Calculated properties

compound; space group; case; method; remark; result
thermal ALD of MoSi2 on Mo/Si-terminated tetragonal MoSi2(110) from Mo(N(CH3)2)4, then SiH4; -; doses: 10 Pa for 2 s then 100 Pa for 10 s, with 5 s purges; a mean-field microkinetic model on r2SCAN+rVV10//rev-vdW-DF2 (worse than guessing on published processes); "this model missed its lab check; growth from the precursor alone may be false; the model has no sink for the precursor's carbon, so any that stays limits growth; saturation is unsure, as dense layers rebuild the surface; no growth of MoSi2, with solid SiC favoured; that may be false, as this functional puts deposition too far uphill"; "net Mo growth per cycle (100 °C) 0.00 atoms/nm²; net Si growth per cycle (100 °C) 0.00 atoms/nm²; net Mo growth per cycle (200 °C) 0.012 atoms/nm²; net Si growth per cycle (200 °C) 0.024 atoms/nm²"
bare anatase TiO2(101); -; one impact of a neutral 25 eV Ar atom, incident along the normal, aimed at a point 0.1 Å from the highest Ti atom, on a line that passes 1.58 Å from O at the top and 0.10 Å from Ti 0.9 Å below the top, slab at 0 K, at the moment of the greatest force on the projectile; r2SCAN+rVV10 on r2SCAN geometries; "not checked against measurements; one trajectory, not a mean"; potential energy (relative to the slab at rest and the projectile far away) 15.38 eV
Ir(111)/Ru(0001) (coherent interface, interfacial solute: Ag); -; one solute atom per 0.77 nm², matched at 1:1 surface cells, rotated by 0°, Ru strained by 0.5% and 0.5%; RPBE; "not checked against measurements; an idealized interface, with no sites tried inside the Ru"; segregation energy from a substitutional site in bulk Ir (negative if bound) (most stable site) -0.10 eV
amorphous indium zinc oxide with an atomic In:Zn ratio of 2:1; -; "O atom (bonded to 3 In and 1 Zn; 3.54 Å from the defect) at an O vacancy (charge +2; the missing O was bonded to 3 In; nearest metals In at 2.0 Å, In at 2.0 Å, In at 2.2 Å, In at 3.4 Å and In at 3.4 Å)"; LAK on r2SCAN geometries; "such values missed their lab check; a learned potential made the glass"; quadrupole coupling C_Q of ¹⁷O -2.90 MHz
buckled-dimer Si0.5Ge0.5(100)p(2×2) surface without adsorbates; -; Cl atom (bonded to Al, and to Si of the surface) of intact adsorbed AlMe2Cl, coverage 0.82 per nm²; r2SCAN ΔSCF on r2SCAN+rVV10 geometries; "its lab check passed, but had no case like this; one random arrangement of the alloy; at best metastable, as a reacted form is lower"; core-level Cl 2p3/2 binding energy (from the vacuum level of the adsorbate-free surface, calibrated to one measured line) 204.48 eV
alpha-cristobalite SiO2 (101) surface carrying 4.9 × 10¹⁴ single silanols/cm²; -; "band of the Si-O stretch of OH bonded to Si (mixed with the bend of OH bonded to Si; motion of the slab's own bonds; one mode per cell) at the reacting site before the step Hf-O-H* + Hf(NMe2)4 → Hf-O-Hf(NMe2)3* + HNMe2 (earlier: HfCl4 binds at O-H and loses Cl as HCl, then H2O replaces the grafted group's Cl with OH, releasing HCl (three times)), 1.6 nm² cell"; PBEsol; "not checked against measurements; rough, from few k-points"; infrared intensity (per cell, summed over both in-plane directions) 68 km/mol
Ga-vacancy defect near the interface of a pseudomorphically strained Al0.5Ga0.5N epilayer on GaN(0001); -; 6.2 Å into the GaN from interface 1, the Ga face, (0001), of GaN against Al0.5Ga0.5N, at a site bonded to 4 N; HSE06; "one site in one model; the defect moves or rebonds away from this site; this method missed its lab check"; "transition level above valence band of GaN (+4/+3) 0.18 eV; transition level below conduction band of GaN (+4/+3) 3.03 eV; transition level above valence band of Al0.5Ga0.5N (+4/+3) 0.66 eV; transition level below conduction band of Al0.5Ga0.5N (+4/+3) 3.49 eV; transition level above valence band of GaN (+3/0) 0.85 eV; transition level below conduction band of GaN (+3/0) 2.36 eV"
clean (110) surface of molybdenum; -; "C atom (bonded to O and Co, and to 3 Mo of the surface; one of 4 alike) of intact adsorbed dicobalt hexacarbonyl tert-butylacetylene, coverage 0.65 per nm²"; RPBE ΔSCF on r2SCAN+rVV10 geometries; "its lab check passed, but had no case like this; partly dissociated, with a bond stretched by over 18%"; core-level C 1s binding energy (from the Fermi level, calibrated to one measured line) 284.66 eV
a free-standing (111) film of 5 cation layers cut from cubic (Fm-3m) HfO2; -; with 2 × (O replaced by NH) on each face per 44 Å² cell; r2SCAN+rVV10; "not checked against measurements; the film left that phase as it relaxed, and what it became depends on the search; the bare film was held to its symmetry"; energy change from the bare film (per O replaced by NH, taking up NH3 and giving off H2O, negative if favorable) 0.809 eV
monoclinic ZrO2; P21/c, No. 14; Hf-O pair (Hf_Zr–O_i), charge +1, spin 1/2, about C1 symmetry, nucleus: Hf with 8 O at 2.04 to 2.81 Å, part of the defect, 2.81 Å from the atom with the most spin; DD-PBE0 on HSE06 geometries; this charge is never the stable one; net spin on the atom (in its Voronoi cell) -0.002 electrons
diamond (C); -; substitutional Hg impurity, charge 0, spin 1, about C2v symmetry, nucleus: C with 3 C at 1.49 to 1.50 Å and 1 Hg at 1.96 Å, with the most spin, mean of 2 alike; r2SCAN on HSE06 geometries; -; net spin on the atom (in its Voronoi cell) 0.422 electrons
α-quartz GeO2; P3121, No. 152; vacancy-H pair (Va_O–H_i), charge +1, C1 symmetry, local vibrational mode: the highest of 4, mainly a stretch of O-H; PBEsol at r2SCAN's lattice; rough, as the stretch pulls hard on its neighbours; harmonic wavenumber 2861 cm-1
Cu2Al3; P-3m1; free-standing 2 nm thick (0001) film, 20 atomic layers, both faces Al-terminated and cut 0.95 Å above the next Cu layer, 300 K, current along [11-20]; RPBE on rescaled r2SCAN geometries; "not checked against measurements; run without spin, though it may be magnetic"; "ballistic conductance per width (Fermi level shifted by -0.2 eV) 16.1 G₀/nm; ballistic conductance per width (Fermi level shifted by -0.1 eV) 15.6 G₀/nm; ballistic conductance per width (Fermi level shifted by +0.1 eV) 16.0 G₀/nm; ballistic conductance per width (Fermi level shifted by +0.2 eV) 16.0 G₀/nm"
alpha-Al2O3; R-3c; Ca on Al's site next to interstitial Cu, charge -1, spin 1/2, about C3 symmetry, nucleus: O with 4 Al at 1.80 to 2.00 Å, 4.42 Å from the atom with the most spin, mean of 3 alike; PBEsol on HSE06 geometries; "this charge is never the stable one; the sign means little, as η is near 1"; quadrupole coupling eQVzz/h of ¹⁷O -2.02 MHz
CH3* on Co/Si-terminated CoSi(100) precovered with 3.4 CH2CHCH2/nm²; -; 1.17 nm² cell; rev-vdW-DF2; -; "shortest bond from adsorbate C to surface Co 2.00 Å; C-H bond length within the adsorbate 1.10 Å"
(NH2 + H)/AlN(10-10) at a coverage of one NH2 on each surface Al and one H on each surface N; -; reaction N-H* + AlH3(NEtMe2) → N-AlH2(NEtMe2)* + H2 (first ligand exchange), 0.93 nm² cell; rev-vdW-DF2//r2SCAN+rVV10; not checked against measurements; "adsorption energy before reaction (negative if bound) -0.90 eV; reaction energy (from the separated reactants to the separated products) -0.93 eV; reaction energy (from the separated reactants to the adsorbed products, before desorption) -0.95 eV; desorption energy of the gaseous product 0.03 eV"
TaC; Fm-3m; Os on Ta's site; r2SCAN; -; "Bader charge of Os 0.76 e; magnetic moment of Os 0 μB; relaxation volume -1.4 Å³; shortest Os-C distance 2.18 Å"
the reaction cyclo[CH2CH2CH2CHCH]* → cyclo[CH2CH2CHCHCH]* + H* on Al/Cu-terminated η2-CuAl(001) (axes b < c < a); -; -; rev-vdW-DF2; -; "C-H distance in the transition state (breaking bond) 1.88 Å; magnitude of the transition state's imaginary frequency (rigid slab) 469 cm-1; net Bader charge on the adsorbate in the transition state -1.44 e; zero-point correction to the forward barrier -0.16 eV"
amorphous gallium zinc oxide with an atomic Ga:Zn ratio of 5:1; -; "O atom (bonded to 1 Ga and 2 Zn; 3.96 Å from the defect) at interstitial H (charge -1; as H on metal; nearest metals Ga at 1.5 Å, Ga at 2.4 Å, Ga at 2.6 Å, Ga at 3.0 Å and Ga at 3.1 Å)"; r2SCAN; "not checked against measurements; a learned potential made the glass; usually not the lowest form at this charge; without the cell's charged background, about 0.2 eV higher per unit of positive charge; with the core hole its sign may differ"; "initial-state O 1s binding-energy shift (relative to its element's mean in the defect-free film) -0.38 eV; initial-state O 1s binding-energy shift (relative to the same atom without the defect) 0.04 eV"
H2/Si-terminated NiSi2(111) with an Cl precoverage of 7.8 nm⁻²; -; 1.15 nm² cell; RPBE//rev-vdW-DF2; the same calculation in rev-vdW-DF2 missed its lab check on clean surfaces; "adsorption energy (negative if bound) 0.00 eV; change in adsorption energy from the clean surface (positive if weaker) -0.01 eV"
dissociation of adsorbed SiH3N(CH3)2 into adsorbed SiH2N(CH3)2 and adsorbed H on Ni-terminated δ-Ni2Si(100), axes ordered b < a < c, at a CH2CHCH2 precoverage of 2.9 nm⁻²; -; 1.05 nm² cell; RPBE//rev-vdW-DF2; the layer rearranges into a higher form than its reference, and a lower one may exist; "energy of the transition state relative to the gas-phase reactant 0.00 eV; energy of the transition state less that on the clean surface, both relative to the gas 1.08 eV"
bare Cu(111); -; "C atom (bonded to 3 H and N; one of 6 alike) of intact adsorbed SiMe(NMe2)3, coverage 1.14 per nm²"; r2SCAN ΔSCF on r2SCAN+rVV10 geometries; not checked against measurements; initial-state part of the C 1s shift (relative to C bonded to 3 H and N in gaseous SiMe(NMe2)3, after adding the adsorbate-free surface's work function) 1.86 eV
TaH4(CH3O)···SiH3OCH3 product complex formed by gas-phase ligand exchange between TaH3(CH3O)2 and SiH4; -; singlet; ωB97X-D3(BJ); -; "Ta-O distance (bond that the reaction breaks) 2.18 Å; Ta-O Mayer bond order (bond that the reaction breaks) 0.38; Si-H distance (bond that the reaction breaks) 1.97 Å; Si-H Mayer bond order (bond that the reaction breaks) 0.26; Ta-H distance (bond that the reaction forms) 1.83 Å; Ta-H Mayer bond order (bond that the reaction forms) 0.69"
gas-phase dissociative ionization e⁻ + SbMe2(NiPr2) → SbMe2 + NiPr2⁺ (rearranged) + 2 e⁻; -; -; r2SCAN-D4//ωB97X-D3(BJ); not checked against measurements; thermochemical threshold energy at 0 K 6.65 eV